Calculated properties

* AuSbTe$_2$ (#65), neutral Au interstitial (Au$_{\mathrm{i}}$), 32-atom cell, from the pure elements: PBEsol formation energy 1.3 eV
* Sc$_3$RhPd$_2$Ga$_3$ (#189), neutral Pd vacancy (V$_{\mathrm{Pd}}$), 27-atom cell, from the pure elements: SevenNet-0 (machine-learned potential) formation energy 2.0 eV
* ZnAl$_2$Se$_3$Te (#1), neutral Zn on the Se site (Zn$_{\mathrm{Se}}$) (site 3 of 3), 35-atom cell, from the pure elements: PBEsol formation energy 3.5 eV
* MgPb3Se2Te2 (R3m), neutral Pb vacancy (site 2 of 3), 32-atom cell, from the pure elements: HSE06 (remark: doubtful: it includes the strain energy of another functional's geometry) formation energy 2.4 eV
* YMn8Fe4 (I4/mmm), neutral Fe-on-Mn antisite (14-fold site), 26-atom cell, from the pure elements: PBEsol (remark: doubtful: it relaxed to a cell whose proportions differ from the given one's by over 8%) formation energy 0.1 eV
* SrAuZn$_{11}$ (#2), neutral Zn vacancy (V$_{\mathrm{Zn}}$) (next to 1 Au, 1 Sr and 12 Zn), 26-atom cell, from the pure elements: PBEsol (remark: doubtful) formation energy 0.9 eV
* Hf$_6$NbC$_4$N$_3$ (#8), neutral Hf vacancy (V$_{\mathrm{Hf}}$) (site 5 of 6), 42-atom cell, from the pure elements: r2SCAN (remark: doubtful: the cells may differ in a second way, such as a distortion that only some of them made, so their differences needn't come from the stated change) formation energy 5.4 eV
* Hf$_2$RhNiCu$_2$Al$_2$ (#115), neutral Ni vacancy (V$_{\mathrm{Ni}}$), 32-atom cell, from the pure elements: LDA (remark: doubtful: it includes the strain energy of another functional's geometry) formation energy 2.0 eV
* Ag2CuSnTe4 (I-42m), neutral H interstitial, 32-atom cell, from the pure elements: r2SCAN formation energy 0.5 eV
* InAlAsSb (P3m1), neutral In-on-As antisite, 36-atom cell, from the pure elements: PET-OMat-S (machine-learned potential) formation energy 2.1 eV
* SnSi$_7$Ge$_8$ (#156), neutral O interstitial (O$_{\mathrm{i}}$), 32-atom cell, from the pure elements: r2SCAN formation energy -2.3 eV
* SnSiGe$_2$ (#21), neutral Si vacancy (V$_{\mathrm{Si}}$) (site 1 of 2), 24-atom cell, from the pure elements: SevenNet-l3i5 (machine-learned potential) formation energy 1.2 eV
* YZnRhGe$_2$ (#119), neutral Y vacancy (V$_{\mathrm{Y}}$), 25-atom cell, from the pure elements: MACE-MPA-0 (machine-learned potential) formation energy 3.5 eV
* CdGa$_2$O$_4$ (#111), neutral H interstitial (H$_{\mathrm{i}}$), 28-atom cell, from the pure elements: MS-B86bl (remark: doubtful: it includes the strain energy of another functional's geometry) formation energy 0.5 eV
* Sn$_3$Sb$_4$ (#215), neutral Sb vacancy (V$_{\mathrm{Sb}}$), 28-atom cell, Sb-rich: MACE-MPA-0 (machine-learned potential) formation energy -0.3 eV
* Mg$_3$Y$_3$Au$_2$Ga (#189), neutral Y vacancy (V$_{\mathrm{Y}}$), 27-atom cell, from the pure elements: HSE06 (remark: doubtful: it includes the strain energy of another functional's geometry) formation energy 2.8 eV